With SCAN, we obtain for In₂Al₃Ga₃As₈ [C2] (remark: doubtful: it includes the strain energy of another functional's geometry) a mixing energy relative to InGa₃As₄ and InAl₃As₄ in the Amm2 structure of 2.508 meV per atom.
Calculations on In₂AlGa₅As₈ [Cm] with SCAN (remark: doubtful: it includes the strain energy of another functional's geometry) yield a mixing energy relative to InGa₃As₄ and InAl₃As₄ in the Amm2 structure of 0.937 meV per atom.